When zinc-blende AlP (space group F-43m) is calculated with GFN1-xTB (tight binding), the volume per atom is 21 Å³ per atom.

We ran DFT (PBEsol) on Mg6In2N (space group #123) and found that its frequency of the lowest Γ-point optical mode (negative values denote imaginary frequencies) is 81.36 cm-1, its basal-plane resistivity due to electron-phonon scattering at room temperature is 11.94 μΩ cm, its phonon-induced electrical resistivity in the c direction at room temperature is 16.62 μΩ cm, its λ_e-ph is 0.341 and its mean free path of electrons at room temperature is 11.82 nm.

When Ta2Pd (space group P4/nmm) is calculated with DFT (r2SCAN), the cell length a is 3.287 angstrom, the c-axis lattice parameter is 9.391 angstrom, the density is 15.33 g/cm3, the mean nearest-neighbour (NN) spacing is 2.750 angstrom, the shortest bond length from Ta to its first coordination sphere is 2.713 angstrom and the largest Ta–ligand distance in the first coordination shell is 3.296 angstrom.

When Ga2AlAsN2 (space group P3m1) is calculated with PET-MAD-S 1.6 (machine-learned potential), the bulk elastic modulus is 130 GPa.